Computed values

Task: estimate the r²SCAN+rVV10 result for a surface O atom (bonded to 3 Ti; accepting an H bond from N; 0.1 Å below the adsorbate-free surface's top heavy atom) beside reacted SiMe2(NMe2)2 (turned into C6H19N2Si (with H from the slab, with no bond to the surface)) on O-terminated TiN(111) (1 ML of O on the sites of the next N layer, with H on one third of the O atoms) (adsorbed at an areal density of 1.08/nm²) (remark: an idealized termination; other products may be lower).
Answer: length of the shortest oxygen–titanium bond 2.03 Å, max. O-Ti bond distance 2.04 Å and H···A distance as acceptor A in N–H···A 1.50 Å

Q: What does r²SCAN+rVV10 give for a surface O atom (bonded to 2 Ti, and to Ti of the adsorbate; 0.9 Å below the adsorbate-free surface's top heavy atom) beside the adsorbed product of the step O-H* + TiCl4 → O-TiCl3* + HCl on hydroxylated anatase TiO$_2$ (001) facet with 4.7 singly coordinated OH groups per nm² (adsorbed at an areal density of 0.78/nm²) (remark: the real surface's full reconstruction is left out; the product may have lower forms)?
A: The length of the shortest oxygen–titanium bond is 1.94 Å, the max. O-Ti bond distance is 2.60 Å and the bond length between surface O and adsorbate Ti is 1.81 Å.